Calculated properties

[LDA] Ba2CaOsO6 in Fm-3m, at 12 GPa: DOS within ~0.2 eV of EF = 0.635 states/eV per atom, spin polarisation in the vicinity of the Fermi level = 12.71 %, maximum site-projected spin moment = 0.260 μB
[HSE06@PBE] hexagonal boron nitride, -1.5% (0001) biaxial strain: calculated VBM–CBM gap = 4.95 eV; vs observed: unstrained BN (hexagonal, P63/mmc): band gap = 5.96 eV (indirect)